Computed values

At the r2SCAN meta-GGA level, a neutral Pt vacancy (V_Pt) in cubic Zr6PtPd (space group Pm-3, no. 200) (periodic cell with 32 atoms) shows an average outward displacement of the defect's nearest neighbors of 0.071 Å and a largest displacement of a host atom of 0.072 Å.

According to r2SCAN meta-GGA, a neutral Al vacancy (V_Al) (next to 4 N) in monoclinic Al5N4As (space group Cm, no. 8) (periodic cell with 30 atoms) has an average outward displacement of the defect's nearest neighbors of 0.322 Å and a largest displacement of a host atom of 0.481 Å.

According to r2SCAN meta-GGA, a neutral In vacancy (V_In) (next to 2 In, 6 Ni and 1 Sn) in orthorhombic Ni2InSn (space group Pmm2, no. 25) (periodic cell with 24 atoms) has an average outward displacement of the defect's nearest neighbors of -0.052 Å and a largest displacement of a host atom of 0.297 Å.

At the r2SCAN meta-GGA level, a neutral La vacancy (V_La) in rhombohedral CsLaTe2 (space group R-3m, no. 166) (periodic cell with 28 atoms) shows an average outward displacement of the defect's nearest neighbors of 0.010 Å and a largest displacement of a host atom of 0.089 Å.

At the r2SCAN meta-GGA level, a neutral N vacancy (V_N) (site 2 of 4) in trigonal GaAl5N4P2 (space group P3m1, no. 156) (periodic cell with 36 atoms) shows an average outward displacement of the defect's nearest neighbors of 0.050 Å and a largest displacement of a host atom of 0.176 Å.

According to r2SCAN meta-GGA, a neutral Se vacancy (V_Se) (next to 3 Ca, 1 Ge and 2 Sn) in monoclinic Ca2SnGeSe4 (space group P2/m, no. 10) (periodic cell with 32 atoms) has an average outward displacement of the defect's nearest neighbors of -0.093 Å and a largest displacement of a host atom of 0.568 Å.

According to r2SCAN meta-GGA, a neutral Bi vacancy (V_Bi) (site 1 of 3) in triclinic bismuth sulfide (space group P-1, no. 2) (periodic cell with 30 atoms) has an average outward displacement of the defect's nearest neighbors of -0.131 Å and a largest displacement of a host atom of 0.863 Å.

At the r2SCAN meta-GGA level, neutral Nb on the Mg site (Nb_Mg) in tetragonal MgNb2Ir3 (space group P4/mmm, no. 123) (periodic cell with 24 atoms) shows an average outward displacement of the defect's nearest neighbors of -0.032 Å and a largest displacement of a host atom of 0.072 Å.

At the r2SCAN meta-GGA level, neutral Sn on the Ti site (Sn_Ti) in monoclinic SnTiF6 (space group C2/c, no. 15) (periodic cell with 48 atoms) shows an average outward displacement of the defect's nearest neighbors of 0.103 Å and a largest displacement of a host atom of 0.206 Å.

According to r²SCAN+rVV10, a neutral W vacancy (Vac_W) (site 1 of 2) in orthorhombic W2MoVSe8 (space group Pmm2, no. 25) (periodic cell with 24 atoms) has an average outward displacement of the defect's nearest neighbors of 0.007 Å and a largest displacement of a host atom of 0.090 Å.

According to r2SCAN meta-GGA, neutral Sb on the In site (Sb_In) (next to 1 As and 3 N) in rhombohedral In4NAs2Sb (space group R3m, no. 160) (periodic cell with 32 atoms) has an average outward displacement of the defect's nearest neighbors of 0.093 Å and a largest displacement of a host atom of 0.175 Å.

According to r2SCAN meta-GGA, neutral In on the Se site (In_Se) in triclinic CdIn2SeTe3 (space group P1, no. 1) (periodic cell with 35 atoms) has an average outward displacement of the defect's nearest neighbors of 0.132 Å and a largest displacement of a host atom of 0.387 Å.

At the DFT (PBEsol) level, a neutral Al vacancy (V_Al) (next to 6 Al, 3 Cr and 3 Ti) in trigonal Ti3CrAl2C2 (space group P3m1, no. 156) (periodic cell with 32 atoms) shows an average outward displacement of the defect's nearest neighbors of 0.008 Å and a largest displacement of a host atom of 0.040 Å.

According to r2SCAN meta-GGA, a neutral Co-on-Ti antisite in TiMnIr2Co2Al2 (space group P-4m2) (32-atom cell) has an average outward displacement of the defect's nearest neighbors of -0.041 Å and a largest displacement of a host atom of 0.068 Å.

According to r2SCAN meta-GGA, a neutral Te vacancy (V_Te) in ullmannite-type IrBiTe (periodic cell with 48 atoms) has an average outward displacement of the defect's nearest neighbors of -0.037 Å and a largest displacement of a host atom of 0.474 Å.

At the r2SCAN meta-GGA level, a neutral Sn vacancy (V_Sn) (6-fold site) in rhombohedral Co3Sn2S2 (space group R-3m, no. 166) (periodic cell with 28 atoms) shows an average outward displacement of the defect's nearest neighbors of 0.149 Å and a largest displacement of a host atom of 0.160 Å.

According to r2SCAN meta-GGA, a neutral Si vacancy (V_Si) (site 1 of 2) in tetragonal La8Si5As (space group I-4, no. 82) (periodic cell with 28 atoms) has an average outward displacement of the defect's nearest neighbors of 0.075 Å and a largest displacement of a host atom of 0.136 Å.

At the r2SCAN meta-GGA level, a neutral Li vacancy (V_Li) (site 2 of 2) in monoclinic Li2CaThTe4 (space group P2/m, no. 10) (periodic cell with 32 atoms) shows an average outward displacement of the defect's nearest neighbors of 0.031 Å and a largest displacement of a host atom of 0.057 Å.

At the r²SCAN+D3(BJ) level, a neutral Be vacancy (V_Be) (site 1 of 2) in triclinic Be2H3BO5 (space group P1, no. 1) (periodic cell with 33 atoms) shows an average outward displacement of the defect's nearest neighbors of 0.105 Å and a largest displacement of a host atom of 0.477 Å.

At the r2SCAN meta-GGA level, a neutral Mg vacancy in MgScGa (space group P31m) (27-atom cell) shows an average outward displacement of the defect's nearest neighbors of -0.066 Å and a largest displacement of a host atom of 0.200 Å.

At the DFT (PBEsol) level, a neutral F vacancy (next to 2 Cu) in CuHgF5 (space group P-1) (28-atom cell) shows an average outward displacement of the defect's nearest neighbors of -0.092 Å and a largest displacement of a host atom of 0.432 Å.

At the r2SCAN meta-GGA level, a neutral Ni-on-Co antisite in FeCoPtNi (space group I-4m2) (32-atom cell) shows an average outward displacement of the defect's nearest neighbors of -0.005 Å and a largest displacement of a host atom of 0.018 Å.

According to DFT (PBEsol), neutral Ti on the Ca site (Ti_Ca) in orthorhombic CaPbTi2O6 (space group Amm2, no. 38) (periodic cell with 40 atoms) has an average outward displacement of the defect's nearest neighbors of -0.086 Å and a largest displacement of a host atom of 0.367 Å.

According to r2SCAN meta-GGA, neutral In on the Cu site (In_Cu) (site 2 of 2) in monoclinic Cu6Zn6In (space group C2/m, no. 12) (periodic cell with 26 atoms) has an average outward displacement of the defect's nearest neighbors of 0.133 Å and a largest displacement of a host atom of 0.263 Å.